## B1 VC
WC results
bulk modulus B: 326 GPa